Simulation summary

| Crystal | Case | Functional | Remark | Result |
|---|---|---|---|---|
| anatase TiO2 with 2 Sc for Ti and 2 Ta for Ti in 8 formula units | lowest arrangement found, stress-free, space group P-1 | HSE06 on r²SCAN+rVV10 geometries | not checked against measurements | calculated band gap 3.76 eV |
| antipolar orthorhombic (Pbca) Hf₀.₅Zr₀.₅O₂ with Mo on 12.5% of the cation sites and charge-compensating vacancies on 6.25% of the cation sites | zero external stress, random alloy modelled by one Zr₁₄Hf₁₂Mo₄O₆₄ SQS | HSE06 on r²SCAN+rVV10 geometries | not checked against measurements | calculated band gap (counting any defect levels) 2.96 eV |